First-principles data

tetragonal YCu₂GeAs [I4mm], constrained to the YRu₂GeAs lattice / r²SCAN+SOC (remark: doubtful) / density of states within about 0.2 eV of the Fermi level 0.398 states/eV per atom
rhombohedral FrPtF₆ [R3̄m], (0001)-plane biaxial strain: +1% / GGA-PBEsol / density of states within about 0.2 eV of the Fermi level 1.685 states/eV per atom / energy relative to the unstrained cell 0.324 meV/atom / mean in-plane stress, positive in tension 0.129 GPa
hexagonal CrAl₂ [P6/mmm] / HISS / density of states within about 0.2 eV of the Fermi level 0.344 states/eV per atom / mean Fermi velocity 3.362 10⁵ m/s
tetragonal Nb₆TaZn [I4/mmm] / GGA-PBEsol / density of states within about 0.2 eV of the Fermi level 1.203 states/eV per atom / shear modulus (Hill average) 37.92 GPa / Young's modulus (Hill average) 106.1 GPa / elastic constant C11 249.9 GPa / elastic constant C12 138.3 GPa / elastic constant C13 141.8 GPa